{"compound": "AlH(CH₃)Cl* → AlHCl* + CH₃* on Al/Ni-terminated NiAl(110)", "method": "rev-vdW-DF2", "remark": "this method missed its lab check", "activation barrier from the adsorbed reactant [eV]": 0.77, "energy of the transition state relative to the gas-phase reactant [eV]": -1.17}
{"compound": "MoF₆/Cl/Si₀.₅Ge₀.₅(100)-(2×1) with 1 ML Cl, i.e. one Cl per surface dimer atom", "system": "coverage 0.82 per nm², intact", "method": "r²SCAN+rVV10", "remark": "the gap nearly closes, so it's sensitive to the cell and method; one random arrangement of the alloy", "shortest nonbonded distance from adsorbate Mo to surface Cl [Å]": 3.96, "largest change in Mo-F bond length on adsorption [Å]": 0.008}
{"compound": "Cu(cyclo[CCH2CH2CHCHCH2CH2CH])(hfac) adsorbed on Al-terminated θ-CuAl2(001)", "system": "hfac: hexafluoroacetylacetonate", "method": "rev-vdW-DF2", "remark": "the surface itself rearranges", "net Bader charge on the adsorbate [e]": -3.37, "work function change on adsorption (one adsorbate per 1.83 nm²) [eV]": -0.20, "highest harmonic wavenumber of the adsorbate [cm-1]": 3103}
{"compound": "gas-phase reaction Hf(CH3)2Cp2 + cyclo[CH2SiH2CH2SiH2] → Hf(CH2SiH2CH2SiH2(cyclo[CHCHCHCHCH]))(CH3)2Cp", "system": "second reactant: a molecular model of a carbosilane ring of two Si; surface modeled: a low-k organosilicate", "method": "ωB97X-D3(BJ)", "Hf-C distance (reacting bond in the first reactant) [Å]": 2.50, "Hf-C Mayer bond order (reacting bond in the first reactant)": 1.67, "Hirshfeld charge on the Hf in the first reactant [e]": 0.53, "Si-C distance (reacting bond in the second reactant) [Å]": 1.89, "Si-C Mayer bond order (reacting bond in the second reactant)": 1.03, "Hirshfeld charge on the Si at the reaction site in the second reactant [e]": 0.34}
{"compound": "substitutional I at the Si site 5.0 Å below the Ni/Si-terminated NiSi(010) surface", "system": "axes b < a < c", "method": "RPBE on rescaled rev-vdW-DF2 geometries", "remark": "the same calculation in rev-vdW-DF2 missed its lab check on pure metals", "substitution energy (I taken from gaseous HI minus ½ H2, Si returned to solid Si) [eV]": 4.04}
{"compound": "H/Si(110) (1 H on each first-layer Si)", "system": "reaction Si-H* + SnCl4 → Si-SnCl3* + HCl, 1.25 nm² cell", "method": "rev-vdW-DF2//r²SCAN+rVV10", "remark": "not checked against measurements", "reaction energy (from the separated reactants to the adsorbed products) [eV]": -0.40, "reaction energy (from the separated reactants to the separated products) [eV]": -0.14, "desorption energy of the gaseous product [eV]": 0.26}
{"compound": "hydrogenated amorphous silicon carbide (a-SiC:H, 42 at.% H, Si₄₀C₄₄H₆₀ cell)", "system": "reaction Si-Si + H2 → Si-H + H-Si of one molecule with one Si-Si bond, at one 2.29 Å bond picked for a low transition state, with the attacked Si bonded to 2 C and 2 Si, and the leaving Si to 1 H, 2 C and 1 Si at angles of 94°, 107° and 116° to the bond, in the product", "method": "r²SCAN+rVV10", "remark": "the glass is a bond-switching model; other bonds change too", "Bader charge of the attacked Si [e]": 1.72, "Bader charge of the leaving Si [e]": 2.57, "Bader charge of the molecule's attacking H [e]": -0.72, "Bader charge of the transferred H [e]": -0.65}
{"compound": "gaseous Co(dmp)3", "system": "dmp: 3-dimethylaminopropyl", "method": "ωB97M-V//PBE0-D3(BJ)", "remark": "a ground state's spin is unsure", "ground-state spin multiplicity": 1}
{"compound": "non-crystalline InGaZnO₄ formed by cooling at 3 kelvin per picosecond", "system": "O atom (bonded to 1 In, 1 Ga and 1 Zn; 3.36 Å from the defect) at an O vacancy (charge 0; the missing O was bonded to 2 In and 1 Ga; nearest metals Ga at 1.5 Å, In at 1.8 Å, In at 2.4 Å, Zn at 3.2 Å and Zn at 3.2 Å)", "method": "HSE06 on r²SCAN geometries", "remark": "such values missed their lab check; a learned potential made the glass", "quadrupole coupling C_Q of ¹⁷O [MHz]": 5.30}
{"compound": "tBuOH adsorbed on β-Si3N4(0001) with 6.0 NH2 and 6.0 NH per nm²", "system": "coverage 0.67 per nm², intact", "method": "RPBE-D3//r²SCAN+rVV10", "remark": "not checked against measurements", "adsorption energy (negative if bound) [eV]": -0.65}
{"compound": "ZrO₂:Ba (Pca2₁, 3.12% cation-site substitution, 1.56% of O sites vacant for charge balance)", "system": "(111) film at -1% biaxial strain, one quasi-random Zr31BaO63 cell, single domain, axis 1 the long one and 3 along the polarization as counted from fluorite", "method": "DFT (r2SCAN)", "remark": "not checked against measurements", "elastic constant C11 [GPa]": 363, "elastic constant C22 [GPa]": 355, "elastic constant C33 [GPa]": 357, "elastic constant C23 [GPa]": 118, "elastic constant C13 [GPa]": 109, "elastic constant C12 [GPa]": 138}
{"compound": "arsenic-doped 3C-SiC (F-43m) with [As_Si] = 7.6×10²⁰ cm⁻³ (1.56% of that sublattice)", "system": "periodic array of neutral dopants, at the undoped r2SCAN lattice, no spin-orbit coupling", "method": "DFT (r2SCAN)", "remark": "not checked against measurements", "Fermi level above the conduction band edge (undoped host with as many electrons in rigid bands) [eV]": 0.421, "density of states at the Fermi level (undoped host with as many electrons in rigid bands) [per eV per cm³]": 2.9e+21}